DFT-r2SCAN predicts that Cu3Ag2Zn in Cmmm has a V/N of 14 A^3/atom.